At the PBEsol level, tetragonal NaLi2VO4 [I-42m, tetragonal] (remark: without LO-TO splitting) shows a top optical phonon of 824 cm⁻¹.
At the r2SCAN level, D019 WCo3 (+3% equibiaxial strain in (10-10), other strain components zero) (remark: without LO-TO splitting) shows a top optical phonon of 284 cm⁻¹.
According to PBEsol, orthorhombic K2NaLiZn2Se4 [C222, orthorhombic] (remark: without LO-TO splitting) has a top optical phonon of 393 cm⁻¹.
According to PBEsol, cubic Au3In [Pm-3m, cubic] (remark: without LO-TO splitting) has a top optical phonon of 139 cm⁻¹.
According to PBEsol, C54 TiGe2 [Fddd] (-0.5% uniaxial strain along [001]) (remark: without LO-TO splitting) has a top optical phonon of 323 cm⁻¹.
According to MACE-MPA-0 (machine-learned potential), orthorhombic Ba2CdO3 [Immm, orthorhombic] (remark: without LO-TO splitting) has a top optical phonon of 352 cm⁻¹.
At the PBEsol level, rhombohedral KSmSe2 [R-3m, rhombohedral] (under an applied pressure of 1 GPa) (remark: without LO-TO splitting) shows a top optical phonon of 164 cm⁻¹.
According to r2SCAN, cubic MgZrNi2 [Fm-3m, cubic] (remark: without LO-TO splitting) has a top optical phonon of 301 cm⁻¹.
At the r2SCAN level, tetragonal K2AgSbO4 [I-4, tetragonal] (biaxially strained by +2% in the (001) plane) (remark: without LO-TO splitting) shows a top optical phonon of 692 cm⁻¹.
At the PBEsol level, NiAs-type NbS [P63/mmc, hexagonal] (+3% equibiaxial strain in (10-10), other strain components zero) (remark: without LO-TO splitting) shows a top optical phonon of 350 cm⁻¹.
According to r2SCAN, monoclinic Cs3KRb2Au3Br3 [Cm, monoclinic] (at the lattice parameters of Cs3KRb2Au3Cl3) (remark: without LO-TO splitting) has a top optical phonon of 119 cm⁻¹.
According to PBEsol, spinel Ni2GeO4 (under an applied pressure of 12 GPa) (remark: without LO-TO splitting) has a top optical phonon of 732 cm⁻¹.